Calculated properties

| Compound | Symmetry | Functional | Lowest zone-center optical phonon frequency (negative if imaginary) [cm^-1] | κ$_{l}$,avg (300 K) [W/m-K] | in-plane (⊥ c) lattice thermal conductivity at 300 K [W/m-K] | c-axis κ$_{lat}$ at 300 K [W/m-K] | Isotropic average of the lattice thermal conductivity tensor at 300 K in the absence of isotopic disorder [W/m-K] |
|---|---|---|---|---|---|---|---|
| hexagonal lanthanum(III) oxide | #164 | r2SCAN | 102.3 | 4.112 | 4.181 | 3.975 | 4.114 |